Simulation summary

| compound | symmetry | case | functional | remark | result |
|---|---|---|---|---|---|
| H loss from Ta(CH3O)5(NH2)* to give Ta(CH3O)5(NH)* and H* on the N-terminated (10-11) facet of epsilon-TaN | - | - | harmonic transition-state theory on RPBE//rev-vdW-DF2 | - | log10 of the forward rate constant in s⁻¹ (200 °C) 1.4; log10 of the forward rate constant in s⁻¹ (300 °C) 3.4; log10 of the forward rate constant in s⁻¹ (400 °C) 4.9; log10 of the backward rate constant in s⁻¹ (300 °C, per site at unit coverages) -14.3 |
| gas-phase dissociative ionization e⁻ + S(OH)(OtBu) → S(OtBu) + OH⁺ + 2 e⁻ | - | - | ωB97M-V//ωB97X-D3(BJ) | not checked against measurements | thermochemical threshold energy at 0 K 16.10 eV |
| ZrSiO4 | I41/amd | Al_Si | DFT-HSE06 | the carriers may be the host's own; a charge may not be stable; a further charge may be stable; not checked against measurements | highest stable charge 1 e |
| amorphous SiOₓ with x = 1.5 (modelled as Si44O66) | - | one He atom, at one cell's bottleneck, in a ring of 7 Si and 7 O atoms, centred 2.3 Å from the nearest atom of the undisturbed glass, closest contact He to O 2.42 Å | rev-vdW-DF2 on r2SCAN+rVV10 geometries | not checked against measurements; the glass is a bond-switching model | barrier to permeation (highest point of the easiest path through the glass, relative to the free gas) 0.21 eV; barrier to diffusion (highest point of the easiest path through the glass, relative to the lowest site) 0.26 eV |
| amorphous ternary oxide containing gallium and zinc in a mole ratio of 2 to 1 | - | Zn atom (bonded to 4 O; 3.79 Å from the defect) at interstitial H (charge -1; as H on metal; nearest metals Zn at 1.7 Å, Ga at 1.7 Å, Ga at 3.2 Å, Ga at 3.3 Å and Ga at 3.4 Å) | DFT-r2SCAN | not checked against measurements; a learned potential made the glass; usually not the lowest form at this charge; includes a lasting rearrangement of the glass; without the cell's charged background, about 0.2 eV higher per unit of positive charge; with the core hole its sign may differ | initial-state Zn 1s binding-energy shift (relative to its element's mean in the defect-free film) -0.51 eV; initial-state Zn 1s binding-energy shift (relative to the same atom without the defect) 0.09 eV |
| O vacancy with extra NH, near the a-HfO2/a-SiO2 interface | - | 0.3 Å into the a-HfO2 from interface 1 | DFT-r2SCAN | one site in one model; this method missed its lab check | N-H bond length (charge state 0) 1.017 Å; harmonic N-H stretch wavenumber (charge state 0) 3467 cm-1; anharmonic N-H stretch wavenumber (charge state 0) 3305 cm-1; harmonic N-D stretch wavenumber (charge state 0) 2533 cm-1; anharmonic N-D stretch wavenumber (charge state 0) 2447 cm-1 |
| gas-phase reaction SiBr3F + HF → SiBr2F2 + HBr | - | - | PW6B95-D3(BJ)//ωB97X-D3(BJ) | - | reaction enthalpy at 298 K -57.6 kJ/mol |
| individual platinum atom adsorbed on the (100) surface of copper under an equibiaxial compressive strain of 3% | - | - | transition-state theory on PBEsol with r2SCAN+rVV10's prefactor | not checked against measurements | rate per path of hopping in the easiest direction (25 °C) 0.0010 s⁻¹; rate per path of hopping in the easiest direction (100 °C) 1.3 s⁻¹; rate per path of hopping in the easiest direction (250 °C) 4300 s⁻¹; rate per path of hopping in the easiest direction (400 °C) 380000 s⁻¹ |
| amorphous ternary oxide containing indium and zinc in a mole ratio of 2 to 1 | - | O atom (bonded to 1 In and 3 Zn; 3.18 Å from the defect) at interstitial H (charge -1; as a hydroxyl; nearest metals Zn at 2.4 Å, In at 2.8 Å, In at 2.9 Å, In at 3.0 Å and In at 3.1 Å) | DFT-r2SCAN | such values missed their lab check; a learned potential made the glass; metals trap two of the electrons, and in HSE06 such forms are almost never as stable as charge +1 | quadrupole coupling C_Q of ¹⁷O 1.98 MHz; field-gradient asymmetry η 0.59 |
| Hf0.5Zr0.5O2:Tm (Pca2₁, 12.5% cation-site substitution, 3.12% of O sites vacant for charge balance) | - | cell and ions relaxed to zero stress, single Hf14Zr14Tm4O62 SQS cell, single-domain state, 1 along the long axis, 3 along P measured from the fluorite phase | DFT-r2SCAN | not checked against measurements | piezoelectric constant e31 -0.17 C/m²; piezoelectric constant e32 -1.06 C/m²; piezoelectric constant e15 0.17 C/m²; piezoelectric constant e24 0.72 C/m² |
| Al substituting for Si at the coincidence interface of tetragonal MoSi2(110) with Ru(0001) | - | one solute atom per 1.24 nm², matched at 7:19 surface cells, rotated by 4.2°, Ru strained by 1.6% and 1.3% | DFT-PBEsol | the same calculation in r2SCAN missed its lab check; an idealized interface, with no sites tried inside the Ru; the conductor would break within itself first | Rice-Wang change in the work of separation per solute atom (negative if embrittling) (solute on the MoSi2 fracture surface) -0.15 eV |
| gaseous TiCl3(OEt) | - | name: trichloro(ethoxo)titanium | binary-encounter-Bethe (BEB) theory on G0W0 levels//ωB97X-D3(BJ) | not checked against measurements | electron-impact ionization rate coefficient (Maxwellian electrons, kT = 2 eV) 3.3e-16 m³/s; electron-impact ionization rate coefficient (Maxwellian electrons, kT = 3 eV) 3.3e-15 m³/s; electron-impact ionization rate coefficient (Maxwellian electrons, kT = 5 eV) 2.5e-14 m³/s; electron-impact ionization rate coefficient (Maxwellian electrons, kT = 10 eV) 1.4e-13 m³/s |
| cation-codoped polar orthorhombic ZrO2 containing Ge (3.12% of cation sites) and Ce (3.12% of cation sites) | - | cell relaxed to zero stress, single Zr30GeCeO64 SQS, all units switched together via the tetragonal structure | HSE06 on r2SCAN+rVV10 geometries | not checked against measurements | switching barrier 15.8 meV per formula unit |
| Zr–N bond scission in Zr(OH)3-NHZr(OH)3 (oxidized Zr nitride surface cluster) by aqueous H2O2 with retention of the O–O bond | - | 3 additional explicit water molecules, 1 M etchant, pathway in which the metal first binds the incoming group | r2SCAN-D4/SMD//B3LYP-D4 | this method missed its lab check; the metal has fewer neighbors than in many solids, so may react far more easily than its film; the metal may hold too few waters; ωB97M-V's barriers on metals are below measured ones; forms with a further bridge, which can be much lower, were left out | log10 of the Eyring rate per bond in s⁻¹ (25 °C, 1 mol/L of etchant) 3.8 |
| reaction Ru(cymene)(chd)* → Ru(cymene)* + chd* on Ru(10-15) precovered with 5.9 CO per nm² | - | 1.69 nm² cell, chd: 1,3-cyclohexadiene, cymene: p-cymene | r2SCAN+rVV10//rev-vdW-DF2 | the same calculation in rev-vdW-DF2 missed its lab check on clean surfaces' barriers; an adsorbate's ring lies on the surface, and has nearly left its metal | activation barrier from the adsorbed reactant 0.66 eV |
| Ge(110), with one H on each top Ge atom | - | etch step (*Ge)(*GeH)2GeBr + HBr(g) → (*GeH)2GeBr2 + *GeH (HBr breaking the Ge-Ge back bond), 1.36 nm² cell | r2SCAN+rVV10 | its k-points omit Γ, so the gap may be too wide | highest occupied level of the slab (before the step, relative to vacuum) -5.20 eV; lowest unoccupied level of the slab (before the step, relative to vacuum) -3.09 eV |
| solid Cr(C13H16)(CO)3 (C13H16 has SMILES C1=CC(Cc2ccccc2)CCC1) | - | molecular solid crystallizing in P21/c, primitive cell containing 4 formula units | r2SCAN-D4//rev-vdW-DF2 | the same calculation in rev-vdW-DF2 missed its lab check on differences between like compounds | static sublimation energy (no vibrations) 128.9 kJ/mol; sublimation enthalpy at 298 K (estimated as the static energy minus 2RT) 123.9 kJ/mol; D4 dispersion part of the static sublimation energy 73.9 kJ/mol |
| gaseous CH2=CMeCOOMe | - | name: methyl methacrylate | G0W0@ωB97X-D3(BJ)//ωB97X-D3(BJ) | - | binding energy of occupied level 7 (counted from the highest, with levels of like energy grouped) 13.9 eV; binding energy of occupied level 8 (counted from the highest, with levels of like energy grouped) 14.9 eV; binding energy of occupied level 9 (counted from the highest, with levels of like energy grouped) 15.0 eV; binding energy of occupied level 10 (counted from the highest, with levels of like energy grouped) 15.4 eV; binding energy of occupied level 11 (counted from the highest, with levels of like energy grouped) 16.4 eV; binding energy of occupied level 12 (counted from the highest, with levels of like energy grouped) 16.6 eV |
| MoO2Cl2* dissociation to MoOCl2* + O* on CO/Mo(321) with 7.2 CO species/nm² | - | 1.11 nm² of surface per periodic cell | rev-vdW-DF2 | this method missed its lab check on clean surfaces' barriers; the layer rearranges into a higher form than its reference, and a lower one may exist | energy of the transition state relative to the gas-phase reactant -3.96 eV; energy of the transition state less that on the clean surface, both relative to the gas 1.93 eV |
| fluorite CeO2 | - | Ca_Ce | DFT-r2SCAN | - | distance from the Ca atom to its nearest neighbour, O (charge +1) 2.26 Å; displacement of the Ca atom from the lattice site (charge +1) 0.35 Å |
| the reactant complex of the gas-phase insertion WBr5 + SiHCl → W(SiHBrCl)Br4 | - | doublet | ωB97X-D3(BJ) | - | W-Br distance (bond that the reaction breaks) 2.62 Å; W-Br Mayer bond order (bond that the reaction breaks) 0.57; W-Si distance (bond that the reaction forms) 3.17 Å; W-Si Mayer bond order (bond that the reaction forms) 0.20; Si-Br distance (bond that the reaction forms) 2.41 Å; Si-Br Mayer bond order (bond that the reaction forms) 0.77 |
| amorphous ternary oxide containing indium and gallium in a mole ratio of 1 to 2 | - | O atom (bonded to 1 In and 3 Ga; 3.13 Å from the defect) at an O vacancy (charge 0; the missing O was bonded to 3 In and 1 Ga; nearest metals Ga at 1.8 Å, In at 2.0 Å, In at 2.0 Å, In at 2.8 Å and In at 3.6 Å) | DFT-r2SCAN | such values missed their lab check; a learned potential made the glass; the sign means little, as η is near 1 | quadrupole coupling C_Q of ¹⁷O 3.93 MHz; field-gradient asymmetry η 0.96 |
| SiO2 | - | recoiling Si atom, α-quartz structure, bonded to 4 O, 180-atom cell at 0 K, kicked along [0.27 -1 0.73 -0.64], 49° from pointing at a bonded neighbour, on a line that passes 1.2 Å from the O atom 3.3 Å ahead, one trajectory after a recoil of 35.7 eV | DFT-r2SCAN | not checked against measurements | potential energy over the perfect crystal's (at the trajectory's highest frame) 29.17 eV |
| monoclinic ZrO2 | P21/c | F on O's site next to Ge on Zr's site, charge 0, spin 1/2, on the O site with 3 Zr at a mean 2.09 Å, about C1 symmetry, nucleus: O with 1 Ge at 1.89 Å and 3 Zr at 2.18 to 2.32 Å, 1.89 Å from the atom with the most spin | r2SCAN on HSE06 geometries | this charge is never the stable one; in a test radical the isotropic part was over 25% off the all-electron value | isotropic ¹⁷O hyperfine coupling a -29.3 MHz; axial ¹⁷O hyperfine coupling b (A∥ = a + 2b) -7.17 MHz |
| Si3H8* dissociation into SiH3SiH2SiH2* and H* on the Si-terminated (112) surface of tetragonal WSi2 with 14.5 preadsorbed F atoms per nm² | - | 1.24 nm² of surface per periodic cell | harmonic transition-state theory on r2SCAN+rVV10//rev-vdW-DF2 | the same calculation in rev-vdW-DF2 missed its lab check on clean surfaces' barriers; the surface itself rearranges; the layer rearranges into a lower form than its reference; the layer has a lower arrangement that the search missed; counts from the reactant's rearranged layer; the top may be too high, as its layer is in a higher form than the reactant's; may include a further rebuilding of the surface | log10 of the forward rate constant in s⁻¹ (200 °C) -4.8; log10 of the forward rate constant in s⁻¹ (300 °C) -1.8; log10 of the forward rate constant in s⁻¹ (400 °C) 0.2 |
| Sn(NMe2)4 adsorbed on fluorinated rutile TiO2(110), with 5.2 terminal F and 5.2 bridging F per nm² | - | coverage 0.87 per nm², intact | r2SCAN+rVV10 | not checked against measurements; the gap nearly closes, so it's sensitive to the cell and method; depends on the slab's thickness; the surface is metastable, as it has a lower form | adsorption energy (negative if bound) -1.72 eV |
| 4H-SiC(11-20) with 7.5 Cl per nm² adsorbed onto the initially bare surface | - | simulation cell with a 1.07 nm² cross-section parallel to the surface | r2SCAN+rVV10 | - | mean Bader charge (added Cl bonded to 1 Si) -0.76 e; mean Cl-Si bond length (added Cl bonded to 1 Si) 2.047 Å |
| Ga3AlP4 | P-43m | La on Ga's site, an ordered alloy, with the pure elements as reservoirs | r2SCAN with HSE06 band edges | not converged with the cell's size; not checked against measurements | formation energy with Fermi level in mid gap 0.36 eV; most stable charge with Fermi level in mid gap 0.00 e |
| (-111) facet of monoclinic HfO2 hydroxylated to 2.3 terminal and 2.3 bridging OH sites per nm² | - | gain peak (mostly the O-H stretch of OH bonded to Mo) in the infrared difference spectrum (after less before, reacting groups only, field normal to the surface, 20 cm-1 line width) of the step O-MoO2Cl* + H2O → O-MoO2(OH)* + HCl (earlier: MoO2Cl2 binds at O-H and loses Cl as HCl), cell covering 1.3 square nanometres | r2SCAN+rVV10 | not checked against measurements; the product may have lower forms | infrared intensity gained (per cell, as that of one line of the same height) 120 km/mol |
| hexagonal GaN | - | Li_Ga-v_N, charge 0, spin 1/2, about Cs symmetry, nucleus: Li with 3 N at 1.95 to 1.96 Å, part of the defect, 3.51 Å from the atom with the most spin | r2SCAN on HSE06 geometries | this charge is never the stable one | isotropic ⁷Li hyperfine coupling a -3.39 MHz; axial ⁷Li hyperfine coupling b (A∥ = a + 2b) 1.08 MHz; quadrupole coupling eQVzz/h of ⁷Li -0.44 MHz; net spin on the atom (in its Voronoi cell) 0.049 electrons |
| RhCl(CO)2* dissociation to Rh(CO)2* + Cl* on C2H5/Rh(111) with 5.0 C2H5 species/nm² | - | 1.01 nm² of surface per periodic cell | harmonic transition-state theory on optB88-vdW//rev-vdW-DF2 | the same calculation in rev-vdW-DF2 missed its lab check on clean surfaces' barriers; the layer rearranges into a higher form than its reference, and a lower one may exist; may be too fast, as any rise to the separated fragments isn't counted | log10 of the forward rate constant in s⁻¹ (200 °C) 11.4; log10 of the forward rate constant in s⁻¹ (300 °C) 11.7; log10 of the forward rate constant in s⁻¹ (400 °C) 11.9 |
| elementary reaction HfCl4(ads) + SiI3(ads) → HfCl3(ads) + SiClI3(ads) on the Si-terminated (210) surface of HfSi in the b < c < a setting | - | - | RPBE//rev-vdW-DF2 | this method puts whole depositions too far uphill; an adsorbate has partly split; a pose with a barely broken bond is lower | reaction energy (each species adsorbed separately) 0.92 eV |